Crystal & Space group & Functional & Remark & net magnetic moment μ [μ_B/atom] \\
\hline
orthorhombic PtSr3CsI5 & Pmmm, orthorhombic & rev-vdW-DF2 & - & 0.00 \\
orthorhombic RuY3 & Pnma, orthorhombic & DFT-r2SCAN & - & 0.00 \\
orthorhombic YPoCl & Pmmn, orthorhombic & r²SCAN+rVV10 & - & 0.00 \\
monoclinic Hg2Cu9S7 & C2, monoclinic & DFT-r2SCAN & - & 0.00 \\
YNiAs & F-43m & DFT-r2SCAN & - & 0.00 \\
Sr(NO2)2 & P1 & DFT-r2SCAN & - & 0.00 \\
monoclinic V4Mn3Cs4O15 & C2/m, monoclinic & DFT-r2SCAN & - & 0.00 \\
tetragonal LuBN2 & I-42d, tetragonal & r²SCAN+rVV10 & - & 0.00 \\
FeZn & P4/mmm & DFT-PBE & - & 1.17 \\
Rb2TlLuF6 & P21 & DFT-HSE06 & - & 0.00 \\
orthorhombic NbNi2O3F3 & Pmn2_1, orthorhombic & r²SCAN+U & - & 0.00 \\
orthorhombic Fe4BiSr3O12 & Pmm2, orthorhombic & r²SCAN+U & the magnetic order is undecided & 0.85 \\